Simulation summary

Si: the Si(001) surface with 1 B, 1 Cl and 2 H added, structure cc613e | PBEsol | energy from the start -0.36 eV
HfO2: polar orthorhombic HfO2 with 1 Si, 1 Y and 1 H added, and 2 Hf removed, structure 93849d | PBEsol | energy from the start 0.37 eV
SiO2: α-quartz with 2 N, 1 P and 1 H added, and 1 O and 1 Si removed, in charge state +1, structure 550243 | PBEsol | energy from the start -0.78 eV